Calculations on Al(CH3) adsorbed on the η2-phase CuAl (001) surface, Al/Cu-terminated, in the b < c < a cell setting (supercell area of 1.23 nm²) with r²SCAN+rVV10//rev-vdW-DF2 (remark: not checked against measurements; lies above a mixture of thinner and denser layers in rev-vdW-DF2) yield a mean formation energy per adsorbate (4.1 per nm², against Al(s), CH4(g) and H2(g)) of 0.06 eV.

Calculations on an adlayer of SiH on Rh(100) (1.16 nm² cell) with RPBE//rev-vdW-DF2 (remark: lies above a mixture of thinner and denser layers in rev-vdW-DF2) yield a mean formation energy per adsorbate (2.6 per nm², against SiH4(g) and H2(g)) of -2.14 eV.

Calculations on an adlayer of CH on Ir(100) (1.19 nm² cell) with optB88-vdW//rev-vdW-DF2 yield a mean formation energy per adsorbate (0.8 per nm², against CH4(g) and H2(g)) of 0.27 eV, a mean formation energy per adsorbate (3.4 per nm², against CH4(g) and H2(g)) of 0.27 eV, a mean formation energy per adsorbate (5.0 per nm², against CH4(g) and H2(g)) of 0.34 eV, a mean formation energy per adsorbate (6.7 per nm², against CH4(g) and H2(g)) of 0.38 eV, a mean formation energy per adsorbate (7.6 per nm², against CH4(g) and H2(g)) of 0.51 eV and a mean formation energy per adsorbate (8.4 per nm², against CH4(g) and H2(g)) of 0.62 eV.

Calculations on I adlayer on the mixed Al/Ru-terminated RuAl(110) surface (supercell area of 1.01 nm²) with RPBE//rev-vdW-DF2 (remark: not checked against measurements) yield a mean formation energy per adsorbate (1.0 per nm², against I2(g)) of -1.67 eV, a mean formation energy per adsorbate (2.0 per nm², against I2(g)) of -1.72 eV, a mean formation energy per adsorbate (3.0 per nm², against I2(g)) of -1.68 eV, a mean formation energy per adsorbate (3.9 per nm², against I2(g)) of -1.66 eV, a mean formation energy per adsorbate (4.9 per nm², against I2(g)) of -1.53 eV and a mean formation energy per adsorbate (5.9 per nm², against I2(g)) of -1.42 eV.

Calculations on Cl/D0_23-ZrAl3(110) (Al-terminated), with Cl as atoms (supercell area of 1.47 nm²) with RPBE//rev-vdW-DF2 (remark: not checked against measurements) yield a mean formation energy per adsorbate (9.5 per nm², against Cl2(g)) of -1.82 eV and a mean formation energy per adsorbate (10.2 per nm², against Cl2(g)) of -1.76 eV.

Calculations on an adlayer of CoCp on Co/Si-terminated CoSi2(110) (supercell area of 1.62 nm²) with rev-vdW-DF2 (remark: not checked against measurements; a forced packing, past saturation) yield a mean formation energy per adsorbate (4.9 per nm², against Co(s), CH4(g) and H2(g)) of 5.71 eV.

Calculations on Si/Ti-terminated Ti5Si3(0001) bearing a Cp adlayer (supercell area of 1.44 nm²) with r²SCAN+rVV10//rev-vdW-DF2 (remark: not checked against measurements; run without spin, with rev-vdW-DF2's change with spin added) yield a mean formation energy per adsorbate (2.1 per nm², against CH4(g) and H2(g)) of 4.59 eV, a mean formation energy per adsorbate (3.5 per nm², against CH4(g) and H2(g)) of 5.53 eV and a mean formation energy per adsorbate (4.2 per nm², against CH4(g) and H2(g)) of 5.78 eV.

With rev-vdW-DF2, we obtain for F/Ni2Al3(10-11) adlayer system with atomic F on the Al termination (supercell area of 1.21 nm²) (remark: not checked against measurements) a mean formation energy per adsorbate (0.8 per nm², against F2(g)) of -4.81 eV and a mean formation energy per adsorbate (4.1 per nm², against F2(g)) of -4.71 eV.